DFT results

Calculations on CuAu-ordered GaP0.5As0.5 ((001) plane strained biaxially by +2.25%, remaining dimensions unchanged) with PBE0@PBE yield a calculated minimum direct band gap of 2.142 eV. When GaP0.5As0.5 (alloy, F-43m) is measured, the smallest direct gap is 2.04 eV (polycrystal, 1e+17 carriers per cm³, 300 K, electroreflectance). With PBE0, we obtain for Li2CuSb (space group F-43m) a calculated minimum direct band gap of 2.275 eV. With PBE, we obtain for AlBN2 (space group No. 156) a calculated minimum direct band gap of 4.913 eV. Calculations on CrSi2 (space group P6422) with PW91 yield a calculated minimum direct band gap of 0.556 eV. When it is measured, the smallest direct gap is 0.67 eV (optical absorption).